r2SCAN+rVV10 run on C9H7NO2 [#4] finished: VB1–VB2 splitting = 0.00 eV
r2SCAN+rVV10 run on C22H12N4 [P-1] finished: VB1–VB2 splitting = 0.64 eV
DFT-r2SCAN run on KNaPbF6 [#163] finished: VB1–VB2 splitting = 0.00 eV
r2SCAN+rVV10 run on LiAu3TiTe4 [#215] finished: VB1–VB2 splitting = 0.00 eV
r2SCAN+rVV10 run on Ba2SmInS5 [#36] finished: VB1–VB2 splitting = 0.00 eV
DFT-r2SCAN run on ZnPtF6 [#148] finished: VB1–VB2 splitting = 0.15 eV
DFT-r2SCAN run on Ba3SrMg4F16 [Cm] finished: VB1–VB2 splitting = 0.04 eV
DFT-r2SCAN run on Zn3InGaO6 [#160] finished: VB1–VB2 splitting = 0.00 eV
DFT-r2SCAN run on Rb2PdPoO6 [P-3m1] finished: VB1–VB2 splitting = 0.00 eV
DFT-r2SCAN run on LiPbP3O9 [P-1] finished: VB1–VB2 splitting = 0.09 eV
DFT-r2SCAN run on Ag3BiF6 [#14] finished: VB1–VB2 splitting = 0.00 eV
DFT-r2SCAN run on ordered Ba1.5Ca0.5GeO4 [#164] finished: VB1–VB2 splitting = 0.00 eV